Simulation summary

According to PBE0-D3(BJ)//ωB97X-D3(BJ), the gas-phase ion-pair formation e⁻ + AlMeBr → AlBr⁺ + CH3⁻ + e⁻ (remark: not checked against measurements) has a thermodynamic threshold (T = 0 K) of 10.60 eV. At the HSE06-D3//r2SCAN+rVV10 level, acetylacetone (enol) adsorbed on Si(100)-(2×1), with one NH2 and one H on each dimer, and every NH2 on the same side of the row (coverage 0.85 per nm², reacted: 1 of its O on 1 Si, 1 of its C on 1 Si, inserted into a surface bond, and in the surface 1 Si-Si bond opened) (remark: not checked against measurements; other products may be lower) shows an adsorption energy with surface reaction, referenced to the gas-phase molecule (exothermic negative) of -1.16 eV.